## ordered In₀.₂₅Ga₀.₇₅Te (space group Pm)
r2SCAN+rVV10 results
shear modulus: 14 GPa
elastic modulus: 34 GPa

## Bi₁₁Ni₈Er₁₁ (space group C2)
r2SCAN+rVV10 results
shear modulus: 50 GPa
elastic modulus: 126 GPa

## V₂CN (space group P6₃/mmc)
r²SCAN results
shear modulus: 222 GPa
elastic modulus: 542 GPa

## Sn₂Ga₄Cu₃Ni₈Ge₂ (space group R-3m)
r²SCAN results
shear modulus: 53 GPa
elastic modulus: 141 GPa

## Hf5N2 (space group C2/c)
r²SCAN results
shear modulus: 88 GPa
elastic modulus: 226 GPa

## Zr₃CdSe₃S₄ (space group R-3)
r2SCAN+rVV10 results
shear modulus: 16 GPa
elastic modulus: 43 GPa

## AuRbO₂ (space group Cmcm)
r²SCAN results
shear modulus: 14 GPa
elastic modulus: 37 GPa

## InLi₂BS₃ (space group Pnma)
r2SCAN+rVV10 results
shear modulus: 16 GPa
elastic modulus: 43 GPa

## CrTiO3 (space group P-1)
r2SCAN+U results
shear modulus: 96 GPa
elastic modulus: 250 GPa

## CoFeSb (space group F-43m)
r²SCAN results
shear modulus: 61 GPa
elastic modulus: 160 GPa

## BeSiP₂ (space group Pna2₁)
r2SCAN+rVV10 results
shear modulus: 75 GPa
elastic modulus: 180 GPa

## ZnIn3S4 (space group P3m1)
r2SCAN+rVV10 results
shear modulus: 15 GPa
elastic modulus: 39 GPa

## Rh₃Mo₂VTi₂C₄ (space group P6₃/mmc)
r²SCAN results
shear modulus: 140 GPa
elastic modulus: 357 GPa

## Ca3Al2F12 (space group Ia-3d)
r2SCAN+rVV10 results
shear modulus: 36 GPa
elastic modulus: 91 GPa

## ordered CaSe₀.₅S₀.₅ (space group P3m1)
r2SCAN+rVV10 results
shear modulus: 40 GPa
elastic modulus: 97 GPa

## AlCuGeSiP₄ (space group I-4)
r²SCAN results
shear modulus: 60 GPa
elastic modulus: 149 GPa